{"formula": "La2FeReN5", "sg": "#124", "xc": "r2SCAN", "formation energy from the elements [eV/atom]": -0.9}
{"formula": "Ti4Se5", "sg": "#2", "xc": "r2SCAN", "formation energy from the elements [eV/atom]": -1.2}
{"formula": "HfNiSi", "sg": "#62", "xc": "PBE", "formation energy from the elements [eV/atom]": -0.9}
{"formula": "K3Sc2V2F13", "sg": "#139", "xc": "r2SCAN+U", "formation energy from the elements [eV/atom]": -3.5}